Calculated properties

1. Sc6IrSb2 in P-62m, (0001) surface, ending in Sc3Sb2 over Sc3Ir and, on the other side, ending in Sc3Ir over Sc3Sb2: DFT-r2SCAN mean surface energy 1.31 J/m², mean tensile surface stress averaged over directions 0.9 N/m
2. ScHf3Si4 in Pm, (001) surface, ending in Sc over Si and, on the other side, ending in Hf over Si, Si, Hf and Hf: DFT-r2SCAN mean surface energy 2.21 J/m², mean tensile surface stress averaged over directions 0.1 N/m
3. HfNiZn5 in P4/mmm, (001) surface, ending in HfZn over 2 Zn and, on the other side, ending in 2 Zn over Ni: DFT-r2SCAN mean surface energy 1.54 J/m², mean tensile surface stress averaged over directions 1.5 N/m
4. NiIrCuGa (1 0 0) surface in F-43m, top layer CuGa, then NiIr and, on the other side, top layer NiIr, then CuGa: DFT-r2SCAN mean surface energy 2.40 J/m², mean tensile surface stress averaged over directions 1.8 N/m
5. Y3Au2Al (1 0 0) surface in P4/mmm, top layer Au2Al, then 3 Y and, on the other side, top layer 3 Y, then Au2Al: DFT-r2SCAN mean surface energy 1.42 J/m², mean tensile surface stress averaged over directions 0.7 N/m
6. Zr3Cu4Ge2 (0001) surface in P-62m, top layer Zr3Cu, then Cu3Ge2 and, on the other side, top layer Cu3Ge2, then Zr3Cu: DFT-r2SCAN mean surface energy 2.24 J/m², mean tensile surface stress averaged over directions 1.5 N/m
7. UV2Al20 (1 1 1) surface in Fd-3m, top layer 3 Al, then 3 Al and U and, on the other side, top layer 6 Al, then 3 Al: DFT-r2SCAN mean surface energy 1.30 J/m², mean tensile surface stress averaged over directions 1.6 N/m
8. ZnGeAsP (10-11) surface in R3m, top layer As, then Ge and, on the other side, top layer Zn, then P: DFT-r2SCAN mean surface energy 1.02 J/m², mean tensile surface stress averaged over directions 1.5 N/m
9. NaLiCO3 in P1, (011) surface, ending in Li over Li2O and, on the other side, ending in Na over O: DFT-r2SCAN mean surface energy 0.67 J/m², filled surface states above valence top 0.47 eV, mean tensile surface stress averaged over directions 0.8 N/m
10. PrYbSe3 (0 0 1) surface in Cmcm, top layer Se, then Yb and, on the other side, top layer PrSe, then Se: r2SCAN+rVV10 mean surface energy 0.86 J/m², mean tensile surface stress averaged over directions -0.6 N/m
11. Ca4Rh3H12 (2 1 1) surface in Im-3m, top layer H, then a half-occupied layer of H and Ca2RhH2 and, on the other side, top layer a half-occupied layer of H, then Ca2Rh2, H, 4 H and Ca2RhH2: DFT-r2SCAN mean surface energy 1.04 J/m², mean tensile surface stress averaged over directions 0.9 N/m
12. Zr5In2C3 (0001) surface in R-3m, top layer Zr, then C and, on the other side, top layer In, then Zr and C: DFT-r2SCAN mean surface energy 1.75 J/m², mean tensile surface stress averaged over directions 2.3 N/m
13. Cu2CdIn2Se5 (0 0 1) surface in Cm, top layer a half-occupied layer of Se, then Cu and, on the other side, top layer a half-occupied layer of Se, then CuSe: r2SCAN+rVV10 mean surface energy 0.72 J/m², mean tensile surface stress averaged over directions 0.0 N/m
14. MnNb3S6 (10-10) surface in P6322, top layer Nb2S4, then MnNb2S4 and, on the other side, top layer MnNb2S4, then MnNb2S4: DFT-r2SCAN mean surface energy 1.41 J/m², mean tensile surface stress averaged over directions -0.1 N/m
15. BaGd2O4 (1 0 0) surface in Fd-3m, top layer a half-occupied layer of Ba, then 2 O: DFT-r2SCAN mean surface energy 0.94 J/m², filled surface states above valence top 0.22 eV, empty surface states below conduction bottom 0.45 eV, mean tensile surface stress averaged over directions 0.3 N/m
16. Ca6MgAl in I4/mmm, (101) surface, ending in Ca over Mg and, on the other side, ending in Ca over Ca and Al: DFT-r2SCAN mean surface energy 0.64 J/m², mean tensile surface stress averaged over directions 0.5 N/m
17. Mg2Sn2AsP3 (1 0 0) surface in C2, top layer a half-occupied layer of AsP, then MgSn: r2SCAN+rVV10 mean surface energy 0.93 J/m², filled surface states above valence top 0.47 eV, empty surface states below conduction bottom 0.52 eV, mean tensile surface stress averaged over directions 1.1 N/m
18. FeNi4 (1 0 1) surface in I4/m, top layer Fe, then Ni and, on the other side, top layer Ni, then Ni, Ni and Ni: DFT-r2SCAN mean surface energy 2.59 J/m², mean tensile surface stress averaged over directions 1.9 N/m
19. V3Cr3Ga2 in R32, (11-20) surface, ending in 2 Cr over Cr and, on the other side, ending in 2 Ga over 2 V: DFT-r2SCAN mean surface energy 2.25 J/m², mean tensile surface stress averaged over directions 1.2 N/m
20. Sr2IrPd3Sn4 (1 0 1) surface in P-4m2, top layer PdSn, then PdSn and PdSn and, on the other side, top layer 2 Sr, then IrSn: DFT-r2SCAN mean surface energy 0.96 J/m², mean tensile surface stress averaged over directions 0.7 N/m
21. pyrochlore bismuth platinate (1 1 1) surface, top layer 3 O, then O and, on the other side, top layer 3 O, then BiPt3: DFT-r2SCAN mean surface energy 1.12 J/m², mean tensile surface stress averaged over directions 3.4 N/m
22. CoPd7 (1 0 1) surface in I4/mmm, top layer Pd, then Pd, Pd, Pd, Pd and Co and, on the other side, top layer Pd, then Pd and Co: DFT-r2SCAN mean surface energy 1.89 J/m², mean tensile surface stress averaged over directions 2.0 N/m
23. Sr3Al2Ge2 (0 1 1) surface in Immm, top layer Sr, then Sr and Ge and, on the other side, top layer Sr, then Ge: DFT-r2SCAN mean surface energy 0.89 J/m², mean tensile surface stress averaged over directions 0.4 N/m
24. Nb4WMo3 in P4/mmm, (001) surface, ending in Mo over Nb, Mo, Nb and Mo and, on the other side, ending in Nb over W: DFT-r2SCAN mean surface energy 3.41 J/m², mean tensile surface stress averaged over directions 1.9 N/m
25. HfZr3Ru4 (10-11) surface in R-3m, top layer Zr, then Ru, Zr, Ru and Hf and, on the other side, top layer Ru, then Zr, Ru and Hf: DFT-r2SCAN mean surface energy 2.64 J/m², mean tensile surface stress averaged over directions 2.0 N/m
26. Ni3Ir2 (10-11) surface in R-3m, top layer Ni, then Ni and Ir and, on the other side, top layer Ni, then Ir: DFT-r2SCAN mean surface energy 2.61 J/m², mean tensile surface stress averaged over directions 2.0 N/m
27. In4As3Te in I-42m, (001) surface, ending in 2 In over 2 As and, on the other side, ending in AsTe over 2 In: r2SCAN+rVV10 mean surface energy 0.58 J/m², mean tensile surface stress averaged over directions 1.8 N/m
28. Ba5Mg18Si13 (11-20) surface in P-62m, top layer Mg, then 2 Si and 2 Mg and, on the other side, top layer Ba, then 2 Mg, 2 Si, 2 Si and 2 Mg: DFT-r2SCAN mean surface energy 0.84 J/m², mean tensile surface stress averaged over directions 0.5 N/m
29. Ba2Pd3AuSb4 in P-4m2, (100) surface, ending in BaPdAuSb2 over BaPd2Sb2 and, on the other side, ending in BaPd2Sb2 over BaPdAuSb2: r2SCAN+rVV10 mean surface energy 0.84 J/m², mean tensile surface stress averaged over directions 1.6 N/m
30. LaCo3Ga2 (10-10) surface in P6/mmm, top layer a half-occupied layer of Co, then 2 Ga and, on the other side, top layer a half-occupied layer of Co, then LaCoGa2: DFT-r2SCAN mean surface energy 1.47 J/m², mean tensile surface stress averaged over directions 1.0 N/m
31. HgGeSe (0 0 1) surface in P21/m, top layer a half-occupied layer of Hg, then Hg and, on the other side, top layer a half-occupied layer of Hg, then GeSe: r2SCAN+rVV10 mean surface energy 0.42 J/m², mean tensile surface stress averaged over directions 0.5 N/m
32. Cu2Al2Te3Se (2 0 -1) surface in C2, top layer Cu, then Se and, on the other side, top layer Te, then Al: r2SCAN+rVV10 mean surface energy 0.58 J/m², mean tensile surface stress averaged over directions -0.1 N/m